Calculations on Ni on the Ru sublattice at the Σ9 (221)[1$\bar{1}$0] symmetric tilt GB of CsCl-ordered RuAl (one solute per 0.80 nm² of boundary area) with RPBE (remark: not checked against measurements) yield a segregation energy from a substitutional site in bulk RuAl (negative if bound) (most stable site) of -0.01 eV.
Calculations on a Ga atom (bonded to 4 O; 3.61 Å from the defect) at an O vacancy holding one H (charge -1; as H on metal; the missing O was bonded to 2 Ga and 2 Zn; nearest metals Ga at 1.8 Å, Zn at 2.1 Å, Zn at 2.1 Å, Ga at 2.4 Å and Ga at 3.3 Å) in amorphous ternary oxide containing gallium and zinc in a mole ratio of 2 to 1 with r2SCAN (remark: not checked against measurements; a learned potential made the glass; metals trap two of the electrons; includes a lasting rearrangement of the glass; without the cell's charged background, about 0.2 eV higher per unit of positive charge; with the core hole its sign may differ) yield an initial-state Ga 1s binding-energy shift (relative to its element's mean in the defect-free film) of 0.07 eV and an initial-state Ga 1s binding-energy shift (relative to the same atom without the defect) of -0.06 eV.
With RPBE//rev-vdW-DF2, we obtain for the SiH$_2$I$_2$* → SiH$_2$I* + I* step on CoSi$_2$(111) with Si termination and 6.3 I per nm² preadsorbed (slab area 1.12 × 10⁻¹⁴ cm² per cell) (remark: the layer has a lower arrangement that the search missed; a lower path may have been missed) an energy of the transition state relative to the gas-phase reactant of 2.33 eV.
Calculations on the reaction O-Cr(acac)2* + H2O → O-Cr(OH)(acac)* + Hacac (co-reactant's ligand exchange; following O-H* + Cr(acac)3 → O-Cr(acac)2* + Hacac; the grafted Cr is bonded to one O and one OH of the surface) on SiO$_2$(101) surface (α-cristobalite) bearing 4.9 OH/nm² as single silanols (slab model with a 1.63 nm² lateral cell) with RPBE//r2SCAN+rVV10 (remark: r2SCAN+rVV10 missed its lab check on barriers; a lower path may exist; the path ends above the lowest product, and the step's own rise may be far lower; the saddle may be that of another motion) yield an overall barrier (largest rise from any state to a later one, desorption included) of 1.44 eV.
With transition-state theory on r2SCAN+rVV10, we obtain for the reaction N2H4 → NHNH2* + H* (dissociative adsorption) on adsorbate-free Cu(100) (slab model with a 1.01 nm² lateral cell) (remark: this method missed its lab check on barriers) a log10 of the rate of crossing the barrier in s⁻¹ (from the gas at 1 Torr, per free site, 300 °C) of 3.8, a log10 of the rate of crossing the barrier in s⁻¹ (from the gas at 1 Torr, per free site, 400 °C) of 3.5, a log10 of the rate constant of crossing the barrier in s⁻¹ (from the adsorbed state, 100 °C) of 1.3, a log10 of the rate constant of crossing the barrier in s⁻¹ (from the adsorbed state, 200 °C) of 3.7, a log10 of the rate constant of crossing the barrier in s⁻¹ (from the adsorbed state, 300 °C) of 5.3 and a log10 of the rate constant of crossing the barrier in s⁻¹ (from the adsorbed state, 400 °C) of 6.4.
Calculations on the reaction Si2H6* → SiH3SiH2* + H* on Si-terminated PtSi(011) (axes b < a < c) precovered with 6.3 Cl per nm² (1.58 nm² cell) with rev-vdW-DF2 (remark: not checked against measurements; the surface itself rearranges) yield a reaction energy (each species adsorbed separately) of 0.15 eV.
Calculations on Ru occupying W sites at the (211) twin boundary of C11b WSi$_2$ (one solute per 0.85 nm² of boundary area) with r2SCAN (remark: not checked against measurements) yield a segregation energy from a substitutional site in bulk WSi2 (negative if bound) (most stable site) of -0.74 eV.
Calculations on the hydrogen interstitial (H$_{\mathrm{i}}$) in sphalerite ZnSe (charge state -1) with r2SCAN (remark: such values missed their lab check, which had only other elements) yield an initial-state Se 3d binding-energy shift from the perfect crystal (one atom 4.7 Å from the defect's centre) of -0.64 eV and an initial-state Zn 2p binding-energy shift from the perfect crystal (mean over 3 atoms 4.7 Å from the defect's centre) of -0.31 eV.
Calculations on the third transition state in the aqueous cleavage of the Ti-O bond of TiF3-OSi(OH)3 (a cluster model of a silicate of Ti) by HF (3 further explicit waters, etchant at 1 mol/L, a path on which the metal first binds the new group; at this point: Ti-O breaks) with ωB97M-V/SMD//B3LYP-D4 yield an intrinsic atomic orbital charge on the central Ti of 1.71 e and an intrinsic atomic orbital charge on the leaving O of -0.88 e.
With r2SCAN with HSE06 band edges, we obtain for the potassium interstitial (K$_{\mathrm{i}}$) in InAl$_3$P$_4$ (P$\bar{4}$3m) (atomically ordered alloy) (remark: the carriers may be the host's own; a lower state may be missing; a further charge may be stable) an only stable charge of 1 e.
Calculations on Cl on O's site next to Mg on Zr's site in monoclinic ZrO2 (P21/c) (charge -1, on the O site with 3 Zr at 2.05 to 2.16 Å, atom: Cl with 1 Mg at 2.32 Å, 2 Zr at 2.46 to 2.54 Å and 6 O at 2.70 to 2.96 Å, part of the defect) with r2SCAN yield a Bader charge of Cl (ground state) of -0.72 e.
With HSE06, we obtain for a near-interface Ge dangling bond with two Si and one Ge back-bonds at SiO$_2$ on strain-relaxed Si$_{0.5}$Ge$_{0.5}$(001) (0.9 Å into the Si0.5Ge0.5 from interface 1, total charge 0, reaction: Ge• + H2S → Ge-SH + H) (remark: one path at one site in one model; the released atom ends up bonded, not free; r2SCAN's zero-point terms may not suit the hybrids; not checked against measurements) an energy of the transition state relative to the neutral dangling bond alone and H2S in the gas of 1.22 eV.
With rev-vdW-DF2, we obtain for an ordered monolayer of the phosphonic acid C6H6F9O3P (R-PO(OH)2 → RPO3H* + ½ H2, R = 1H,1H,2H,2H-perfluorohexyl) on bare Al(111) substrate (surface density 2.42 molecules per nm², 1 in each cell) (remark: this kind of calculation missed its lab check) a monolayer thickness (from the uncoated surface's top atom to the molecules', not counting H) of 8.8 Å.
With DLPNO-CCSD(T)/CBS//B3LYP-D4 plus ωB97M-V/SMD solvation, we obtain for the reaction CH$_3$C(O)OOH + SiF$_3$(SiH$_2$CH$_3$) → CH$_3$COOH + SiF$_3$(OSiH$_2$CH$_3$) in aqueous solution (un-ionized molecules at 1 M in pure water, without explicit solvation) (remark: checked against only a few measurements) a Gibbs energy of reaction at 25 °C of -560.0 kJ/mol.
With r2SCAN ΔSCF on r2SCAN+rVV10 geometries, we obtain for a surface Hf atom (bonded to 6 O, and to N of the adsorbate; 1.0 Å below the adsorbate-free surface's top heavy atom) beside reacted ZrCp(NMe2)3 (turned into C11H24N3Zr (with H from the slab, on Hf and O)) on hydroxylated monoclinic HfO$_2$(001) surface (7.6 bridging OH/nm²) (0.95 nm⁻² coverage) (remark: its lab check passed, but had no case like this; other products may be lower; less sure for a transition metal in a compound) a core-level Hf 4f7/2 binding-energy shift (relative to the substrate's own line) of 0.14 eV, an initial-state part of the Hf 4f7/2 shift (relative to the substrate's own line) of 0.12 eV and a final-state (screening) part of the Hf 4f7/2 shift (relative to the substrate's own line) of 0.02 eV.
Calculations on ZnO (wurtzite), Na content 16.7% and Y content 16.7% of cation sites (zero external stress, single Zn$_{32}$Na$_8$Y$_8$O$_{48}$ SQS cell, concerted ferroelectric switching via layered hexagonal geometry) with PBEsol (remark: not checked against measurements) yield a switching barrier of 44.9 meV per formula unit, an energy of the reversed state relative to the start, with the dopants left in place of -8.1 meV per formula unit and a spontaneous polarization (half the charge switched along c) of 65.4 μC/cm².
With PBEsol on HSE06 geometries, we obtain for a ruthenium atom occupying a gallium lattice site (Ru$_{\mathrm{Ga}}$) in α-GaN (charge 0, spin 1/2, about Cs symmetry, nucleus: Ga with 4 N at 1.94 to 1.96 Å, 3.11 Å from the atom with the most spin, mean of 2 alike) (remark: the isotropic part lacks core polarization) an isotropic ⁶⁹Ga hyperfine coupling a of -10.3 MHz and an axial ⁶⁹Ga hyperfine coupling b (A∥ = a + 2b) of 1.13 MHz.
Calculations on the association complex formed by BHCl$_2$ and AlH$_3$ in the gas phase before they exchange ligands to yield BH$_2$Cl and AlH$_2$Cl (2S+1 = 1) with PBE0-D3(BJ)//ωB97X-D3(BJ) (remark: not checked against measurements) yield an enthalpy at 298 K relative to the separated reactants of -95.2 kJ/mol.
Calculations on interstitial C next to interstitial C in C (Fd-3m) (charge 0, C1 symmetry, local vibrational mode: the 3rd highest of 5 found about its light atoms, mostly of atoms other than the defect's C and C) with r2SCAN (remark: the defect has a further local mode, which wasn't calculated) yield a share of the mode's kinetic energy (on a C 1.28 Å from the defect's C) of 0.48, a share of the mode's kinetic energy (on a nearby C, the higher in share of 2 such) of 0.21, a share of the mode's kinetic energy (on a nearby C, the lower in share of 2 such) of 0.16, a share of the mode's kinetic energy (on the defect's C with the shorter distance to its nearest C) of 0.08 and a share of the mode's kinetic energy (on a C 1.37 Å from the defect's C) of 0.05.
Calculations on rutile TiO2 with 4 Zn for Ti and 8 Ta for Ti in 12 formula units (lowest arrangement found, stress-free, space group P42/mnm, the ideal rutile cell's axes a ≤ b, single domain at 0 K and fixed strain) with r2SCAN+rVV10 with PBEsol's Born charges and ε∞ (remark: this method missed its lab check; undoped rutile TiO2 comes out much too soft) yield a permittivity between fields of ±1 MV/cm (along b) of 36.7, a polarization induced by 1 MV/cm (along b) of 3.16 μC/cm² and an energy density stored at 1 MV/cm (along b) of 1.53 J/cm³.
Calculations on Pd impurity at the (10$\bar{1}$1) symmetric tilt boundary with [1$\bar{2}$10] tilt axis in hexagonal close-packed Ru (substitutional at the most compressed Ru site, one solute per 0.66 nm²) with r2SCAN (remark: this method missed its lab check) yield a segregation energy from a substitutional site in bulk Ru (negative if bound) of -0.09 eV.
With LAK on r2SCAN geometries, we obtain for an In atom (bonded to 5 O and 1 H; to 6 O without the defect; 2.11 Å from the defect) at an O vacancy holding one H (charge -1; as H on metal; the missing O was bonded to 2 In, 1 Ga and 1 Zn; nearest metals Ga at 1.8 Å, In at 2.1 Å, In at 2.2 Å, Zn at 2.2 Å and In at 3.5 Å) in amorphous In-Ga-Zn oxide (In:Ga:Zn = 5:1:3) (remark: such values missed their lab check, which had only other elements; a learned potential made the glass; it may ionize in a larger cell; metals trap two of the electrons, and in HSE06 such forms are almost never as stable as charge +1) a quadrupole coupling C_Q of ¹¹⁵In of 71 MHz.
With rev-vdW-DF2, we obtain for solid C8H24B2N2 (SMILES CC(C)(C)[NH+]1[BH2-][NH+](C(C)(C)C)[BH2-]1) (molecular solid, Pbca (No. 61), 4 formula units per unit cell) (remark: this method missed its lab check on differences between like compounds; melting and decomposition are ignored; this functional's sublimation energies depend on the pseudopotentials) a log10 of the vapor pressure in Pa (25 °C) of -1.1, a log10 of the vapor pressure in Pa (50 °C) of 0.2, a log10 of the vapor pressure in Pa (100 °C) of 2.2, a log10 of the vapor pressure in Pa (150 °C) of 3.7 and a sublimation temperature at a vapor pressure of 1 Torr of 371 K.
Calculations on the aqueous cleavage of the Si-N bond of SiF3-NHSiH3 (a cluster model of silicon nitride) by F⁻ (4 further explicit waters, etchant at 1 mol/L, an alternative to the lowest path found, associative path) with r2SCAN-D4/SMD//B3LYP-D4 (remark: this method missed its lab check; ωB97M-V's Si-N barriers are far below those from measured etch rates) yield a Gibbs energy barrier at 25 °C (largest rise from the reactants or any minimum reached first) of 34.9 kJ/mol.
Calculations on the F-43m GaP host with zinc incorporated at 3.12% of the gallium lattice positions (7.7×10²⁰ cm⁻³) (periodic dopants in charge state q = 0, undoped lattice parameters from r2SCAN, w/o SOC) with r2SCAN (remark: not checked against measurements) yield a dopant scattering potential for holes (rms matrix element times cell volume, between states 0.58 Å⁻¹ apart and 0.27 eV from the band edge) of 47 eV Å³.
Calculations on a copper atom occupying an yttrium lattice site (Cu$_{\mathrm{Y}}$) in C-type Y$_2$O$_3$ (Y site, CN = 6 (O), d$_{avg}$ = 2.28 Å, M = 2 μB (q = 0), 1 μB (q = -1), metastable at q = 0) with HISS (remark: such values missed their lab check) yield a relaxation energy (charge 0, from the geometry of charge -1) of 1.30 eV, a Huang Rhys factor (charge 0, from the geometry of charge -1) of 35, an effective phonon energy (charge 0, along the 0/-1 configuration coordinate) of 32 meV, a relaxation energy (charge -1, from the geometry of charge 0) of 1.38 eV, a Huang Rhys factor (charge -1, from the geometry of charge 0) of 35 and an effective phonon energy (charge -1, along the 0/-1 configuration coordinate) of 35 meV.
With r2SCAN with semicore states, we obtain for the 24 Ga atoms in amorphous In-Ga-Zn-O (In:Ga:Zn = 3:2:1) (quenched sample no. 4, free of defects) (remark: such values missed their lab check; a learned potential made the glass) a mean size of the quadrupole coupling C_Q of ⁷¹Ga (over all) of 19.4 MHz, a mean size of the quadrupole coupling C_Q of ⁷¹Ga (over the 14 bonded to 4 O) of 16.4 MHz and a mean size of the quadrupole coupling C_Q of ⁷¹Ga (over the 10 bonded to 5 O) of 23.5 MHz.
With r2SCAN, we obtain for Ti$_3$SiC$_2$ (P6$_3$/mmc) a lattice constant a of 3.070 Å and a lattice constant c of 17.682 Å. In experiments on Ti3SiC2 (P63/mmc), a = 3.06, c = 17.69 Å.
With binary-encounter-Bethe (BEB) theory on G0W0 levels//ωB97X-D3(BJ), we obtain for gaseous SiH2(OH2) (name: aquadihydridosilicon) (remark: not checked against measurements) an electron energy at the peak of the ionization cross section of 59 eV.
With r2SCAN+rVV10 on r2SCAN geometries, we obtain for the recoil ejection of GaCl from the surface of initially bare amorphous InGaZnO4, then modified (added HCl: 7.7 per nm²) (kick along the outward normal to the group GaCl as a whole with ligands that it shared with its neighbours, which has 3 Ga-O, 1 Ga-Cl and 1 Cl-Zn bonds to the surface and whose Ga lies 4.11 Å below the highest atom, 1.16 nm² cell at 0 K) (remark: not checked against measurements; a learned potential made the glass) a frozen-atom removal energy (to take neutral GaCl far away with every atom frozen) of 9.14 eV.
With PBEsol ΔSCF on r2SCAN+rVV10 geometries, we obtain for a Cl atom (in Cl3Si; bonded to Si) of the adsorbed product of the step SiCl4 → SiCl3* + Cl* on adsorbate-free Co(0001) (1.19 nm⁻² coverage) (remark: not checked against measurements; the product may have lower forms) a core-level Cl 2p3/2 binding-energy shift (relative to Cl bonded to Si in gaseous SiCl4, after adding the adsorbate-free surface's work function) of -2.70 eV.
Calculations on the gas-phase oxidative addition RhCp + HF → RhHCpF with ωB97X-D3(BJ) yield a reaction entropy at 298 K and 1 bar of -128.5 J/(mol K) and a zero-point contribution to the reaction enthalpy of 5.5 kJ/mol.